Compound & Theory & Remark & Result \\
\hline
amorphous Zr53Ta40Lu7 oxide & r2SCAN+rVV10 & a learned potential made the glass & constant-volume specific heat (harmonic approximation, 100 K) 0.147 kJ/(kg K); constant-volume specific heat (harmonic approximation, 150 K) 0.221 kJ/(kg K); constant-volume specific heat (harmonic approximation, 200 K) 0.279 kJ/(kg K); constant-volume specific heat (harmonic approximation, 250 K) 0.322 kJ/(kg K); constant-volume specific heat (harmonic approximation, 300 K) 0.354 kJ/(kg K); constant-volume specific heat (harmonic approximation, 400 K) 0.395 kJ/(kg K) \\
glassy ZrTaLaOx (Zr:Ta:La = 42:34:24) & r2SCAN+rVV10 & a learned potential made the glass & density 6.672 g/cc; Young's modulus 108.512 GPa; mean cation coordination number 6.530; average distance between bonded atoms 2.198 Å; ΔEf -3.493 eV/atom \\